Simulation summary

We ran ωB97X-D3(BJ) on an intermediate of the gas-phase ligand exchange Pt(MeCp)(CH3)3 + AlCl3 → Pt(CH3)3Cl + Al(MeCp)Cl2 (spin singlet, original and newly formed bonds coexisting) and found that its r_Pt–C (bond cleaved in the reaction) is 2.58 Å, its Mayer bond order for the platinum–carbon bond that undergoes cleavage in the reaction is 0.44, its r_Al–Cl (bond cleaved in the reaction) is 2.19 Å, its Mayer bond order for the aluminum–chlorine bond that undergoes cleavage in the reaction is 0.92, its separation of the platinum and chlorine atoms between which the reaction forms a bond is 2.54 Å and its Pt-Cl Mayer bond order (bond formed by the reaction) is 0.28.
We ran ωB97X-D3(BJ) on the gas-phase ligand exchange Pt(MeCp)(CH3)3 + Zn(C2H5)2 → Pt(C2H5)(MeCp)(CH3)2 + Zn(C2H5)(CH3) and found that its R_Pt–C (reacting bond in reactant 1) is 2.05 Å, its Mayer bond order (MBO) of the reactive Pt–C bond in the first reactant is 0.95, its q(Pt) (Hirshfeld, reactant 1) is 0.49 e, its internuclear distance of the reacting Zn–C bond in the second reactant is 1.96 Å, its Mayer bond order of the reacting Zn-C bond in the second reactant is 0.97 and its q(Zn) (Hirshfeld, second reactant) is 0.48 e.
When the gas-phase silylation Pt(CH3)3Cp + Si2H6 → Pt(SiH3)(CH3)2Cp + SiH3CH3 is calculated with ωB97X-D3(BJ), the R_Pt–C (reacting bond in reactant 1) is 2.05 Å, the Mayer bond order (MBO) of the reactive Pt–C bond in the first reactant is 0.94, the q(Pt) (Hirshfeld, reactant 1) is 0.49 e, the reactive silicon–silicon bond length in the second reactant is 2.33 Å, the Mayer bond order of the reacting Si–Si bond in the second reactant is 0.95 and the Hirshfeld charge of the reacting Si atom in the second reactant is 0.2 e.
When the gas-phase protolysis Pt(MeCp)(CH3)3 + HI → Pt(MeCp)(CH3)2I + CH4 is calculated with ωB97X-D3(BJ), the R_Pt–C (reacting bond in reactant 1) is 2.05 Å, the Mayer bond order (MBO) of the reactive Pt–C bond in the first reactant is 0.95, the q(Pt) (Hirshfeld, reactant 1) is 0.49 e, the internuclear distance of the reacting H–I bond in the second reactant is 1.61 Å and the Mayer bond order of the reacting H-I bond in the second reactant is 0.99.
When the transition state of the gas-phase ligand exchange Pt(MeCp)(CH3)3 + AlI3 → Pt(MeCp)(CH3)2I + Al(CH3)I2 (singlet path) is calculated with ωB97X-D3(BJ), the distance between the Pt and C atoms of the bond being broken is 2.95 Å, the Mayer bond index of the breaking Pt···C bond is 0.19, the distance between the Al and I atoms of the bond being broken is 2.57 Å, the Mayer bond index of the breaking Al···I bond is 0.79, the length of the developing platinum–iodine bond is 3.37 Å and the forming-bond Pt-I Mayer BO is 0.35.
We ran ωB97X-D3(BJ) on the gas-phase silylation Pt(CH3)2(cod) + Si2H6 → Pt(SiH3)(CH3)(cod) + SiH3CH3 (cod: 1,5-cyclooctadiene) and found that its R_Pt–C (reacting bond in reactant 1) is 2.06 Å, its Mayer bond order (MBO) of the reactive Pt–C bond in the first reactant is 0.93, its q(Pt) (Hirshfeld, reactant 1) is 0.36 e, its reactive silicon–silicon bond length in the second reactant is 2.33 Å, its Mayer bond order of the reacting Si–Si bond in the second reactant is 0.95 and its Hirshfeld charge of the reacting Si atom in the second reactant is 0.2 e.
We ran ωB97X-D3(BJ) on the reactant-side complex (gas-phase protolysis, Pt(CH<sub>2</sub>CHCH<sub>2</sub>)<sub>2</sub> + HCOOH → Pt(CH<sub>2</sub>CHCH<sub>2</sub>)(HCOO) + CH<sub>3</sub>CHCH<sub>2</sub>) (spin multiplicity 1) and found that its r_Pt–C (bond cleaved in the reaction) is 2.12 Å, its Mayer bond order for the platinum–carbon bond that undergoes cleavage in the reaction is 1.77, its r_H–O (bond cleaved in the reaction) is 0.99 Å, its Mayer bond order for the hydrogen–oxygen bond that undergoes cleavage in the reaction is 0.86, its separation of the platinum and oxygen atoms between which the reaction forms a bond is 3.35 Å and its Pt-O Mayer bond order (bond formed by the reaction) is 0.00.
When the gas-phase protolysis Pt(MeCp)(CH3)3 + HN(CH3)2 → Pt(N(CH3)2)(MeCp)(CH3)2 + CH4 is calculated with ωB97X-D3(BJ), the R_Pt–C (reacting bond in reactant 1) is 2.05 Å, the Mayer bond order (MBO) of the reactive Pt–C bond in the first reactant is 0.95, the q(Pt) (Hirshfeld, reactant 1) is 0.49 e, the internuclear distance of the reacting H–N bond in the second reactant is 1.01 Å and the Mayer bond order of the reacting H-N bond in the second reactant is 0.98.